Q: What does vdW-DF give for an atomically thin sheet of Hf3ZrSeTe7 [Cm, monoclinic] (1 layer)?
A: The density of states within about 0.2 eV of the Fermi level is 0.189 states/eV per atom.

Task: estimate the r²SCAN result for the SrAuZn2Sn (100) surface [I4mm, tetragonal] (8.9 Å film).
Answer: surface energy 0.85 J/m2

Task: estimate the LDA result for a Sn-for-Mg substitution in CaMg4Pd2 [P4_2/mnm, tetragonal] (1 in 16) (remark: doubtful: it includes the strain energy of another functional's geometry).
Answer: substitution energy -0.67 eV

Q: What does B1WC give for ordered ZnAs0.25P1.75 [P1, triclinic] (remark: doubtful: it includes the strain energy of another functional's geometry)?
A: The energy of mixing from ZnP2 and ZnAs2 in the Pna21 structure is 10.67 meV/atom.

Task: estimate the r²SCAN result for a (100)-cut slab of NbW8 (about 10 Å thick, with Ta for the outermost W).
Answer: calculated band gap 0.00 eV

Q: What does r²SCAN give for a neutral vacant Al site (site 1 of 2) in Ti5Cu3Al2 [P3m1, trigonal] (40-atom cell)?
A: The mean outward shift of the defect site's first shell of neighbours is -0.011 Å and the largest shift of a host atom is 0.113 Å.

Task: estimate the r²SCAN+rVV10 result for the Y4RhNi (010) surface [C2/c, monoclinic] (13.1 Å film).
Answer: calculated band gap 0.00 eV

Task: estimate the PBEsol+SOC result for the (001) surface of ZrTiSn [I4/mmm] (7.8 Å film).
Answer: net moment 0.19 μB/atom